Simulation summary

| formula | case | functional | remark | effective correlation energy U (charge -1) [eV] |
|---|---|---|---|---|
| near-interfacial O_i defect in the SiO2-on-4H-SiC(1-100) structure | on the a-SiO2 side, 0.1 Å from interface 2, bonds to Si: 3 at charge +2, 2 at charge -2 | TASK | one site in one model; its rebonding leaves an atom further out short of a bond; its depth differs with its charge; the same calculation in HSE06 missed its lab check | -0.17 |